Q: What does DFT (PBEsol) give for the rhombohedral TiNa2TeO6(11-20) surface [R-3, No. 148] (5.4 Å slab)?
A: The surface energy is 0.82 J/m².

Q: What does hybrid DFT (HSE06) give for the (311) surface of L12 CrPt3 [Pm-3m] (4.7 Å film) (remark: doubtful: it includes the strain energy of another functional's geometry)?
A: The surface energy is 2.11 J/m².

Q: What does DFT (r2SCAN) give for the tetragonal Ag4Pd5Mg(110) surface [P4/mmm, No. 123] (8.9 Å slab)?
A: The surface energy is 1.24 J/m².

Task: estimate the N12 result for the (100) surface of Ti2IrSi2 [P4/mbm] (6.1 Å film).
Answer: surface energy 2.73 J/m²

Task: estimate the HISS result for the monoclinic Sn5Se6(010) surface [C2/m, No. 12] (18.4 Å slab) (remark: doubtful: it includes the strain energy of another functional's geometry).
Answer: surface energy 0.32 J/m²

Task: estimate the hybrid DFT (HSE06) result for the (101) surface of Zr2Sn [I4/mmm] (13.8 Å film) (remark: doubtful: it includes the strain energy of another functional's geometry).
Answer: surface energy 1.84 J/m²

Q: What does DFT (r2SCAN) give for the trigonal Bi2AgPt(10-10) surface [P-3m1, No. 164] (3.8 Å slab)?
A: The surface energy is 0.46 J/m².

Task: estimate the vdW-DF-C09 result for the trigonal Al2SrH2(11-20) surface [P-3m1, No. 164] (9.0 Å slab) (remark: doubtful: it includes the strain energy of another functional's geometry).
Answer: surface energy 1.34 J/m²

Task: estimate the hybrid DFT (HSE06) result for the monoclinic HgCsBrI2(100) surface [P21/m, No. 11] (7.8 Å slab).
Answer: surface energy 0.04 J/m²

Task: estimate the PET-OMat-S (machine-learned potential) result for the tetragonal BiNiO4(110) surface [I41md, No. 109] (9.5 Å slab).
Answer: surface energy 0.73 J/m²

Task: estimate the r²SCAN+SOC result for the hexagonal InAgSr(10-10) surface [P-62m, No. 189] (13.5 Å slab) (remark: doubtful: it includes the strain energy of another functional's geometry).
Answer: surface energy 0.72 J/m²

Task: estimate the PET-OMat-S+D3(BJ) (machine-learned potential) result for the (100) surface of AgZnPS4 [I-4] (8.5 Å film).
Answer: surface energy 0.45 J/m²

Task: estimate the DFT (PBEsol) result for the tetragonal CuPt2Ti(110) surface [P4/mmm, No. 123] (9.1 Å slab).
Answer: surface energy 1.60 J/m²

Q: What does DFT (PBEsol) give for the tetragonal PdRuTi4(101) surface [P4/mmm, No. 123] (11.7 Å slab)?
A: The surface energy is 2.43 J/m².

Task: estimate the SevenNet-l3i5+D3(BJ) (machine-learned potential) result for the rhombohedral Ce2SeF4(10-11) surface [R-3m, No. 166] (10.5 Å slab).
Answer: surface energy 1.02 J/m²

Task: estimate the DFT (LDA) result for the tetragonal Ni5Co4(100) surface [I4/mmm, No. 139] (14.7 Å slab) (remark: doubtful: it includes the strain energy of another functional's geometry).
Answer: surface energy 3.32 J/m²

Q: What does r²SCAN+SOC give for the tetragonal RhIr8(100) surface [I4/mmm, No. 139] (16.2 Å slab) (remark: doubtful: it includes the strain energy of another functional's geometry)?
A: The surface energy is 3.16 J/m².

Task: estimate the PET-OMAD-S (machine-learned potential) result for the tetragonal AuRuTa(110) surface [I4mm, No. 107] (4.7 Å slab).
Answer: surface energy 1.80 J/m²

Task: estimate the BEEF-vdW result for the monoclinic Zn12CoMg(110) surface [C2/m, No. 12] (11.7 Å slab) (remark: doubtful: it includes the strain energy of another functional's geometry).
Answer: surface energy 0.91 J/m²

Q: What does DFT (r2SCAN) give for the (010) surface of BeZn2S3 [Imm2] (21.9 Å film)?
A: The surface energy is 0.60 J/m².

Q: What does DFT (r2SCAN) give for the (0001) surface of Cu3Sn [P63/mmc] (4.2 Å film)?
A: The surface energy is 1.03 J/m².

Task: estimate the DFT (PBEsol) result for the cubic WO2(110) surface [Fm-3m, No. 225] (5.2 Å slab).
Answer: surface energy 1.64 J/m²

Task: estimate the DFT (r2SCAN) result for the tetragonal Cu4Pt3(001) surface [I4/mmm, No. 139] (12.1 Å slab).
Answer: surface energy 1.92 J/m²

Q: What does DFT (PBEsol) give for the hexagonal GaNiPtSc(10-10) surface [P63mc, No. 186] (7.2 Å slab)?
A: The surface energy is 2.08 J/m².